When Si7C in P-43m (+3% uniaxial strain along [001], other dimensions held) is calculated with Tersoff (force field), the strain energy per atom is 8.248 meV atom⁻¹ and the uniaxial stress (+ tensile, − compressive) is 5.141 GPa. When ordered In0.75Al0.25P in R3m (-2% biaxial strain in the (0001) plane) is calculated with GFN1-xTB (tight binding), the strain energy per atom is 8.155 meV atom⁻¹ and the average of the two in-plane principal stresses (tension taken as positive) is -2.614 GPa.